Calculated properties

| formula | space group | system | method | result | expt. |
|---|---|---|---|---|---|
| ScZr2Sb | I-4 | (100) surface | r²SCAN | surface energy 1.37 J/m2 | - |
| rock-salt CrN | Fm-3m, #225 | - | r2SCAN+rVV10 | energy of formation -0.93 eV/atom | formation enthalpy -28.2 kcal/mol (rock salt (B1), 298 K) |
| La3AlBr3 | Pm-3m | - | r2SCAN+rVV10 | shear modulus 26 GPa; Young's modulus 65 GPa | - |
| cubic AlP | - | Si_i center | r2SCAN, against HSE06's band edges | defect's donor level, below the conduction-band bottom 0.63 eV; defect's deepest level, from the nearer band edge 0.81 eV | - |